Formula, Case, Method, Remark, "Segregation energy at the most stable site, relative to a substitutional site in bulk RuAl (negative = favorable segregation) [eV]"
Al-substituting Ni at the [001] symmetric tilt Σ5 (310) grain boundary in CsCl-type RuAl, A = 0.84 nm² per solute, r2SCAN, not checked against measurements, -0.54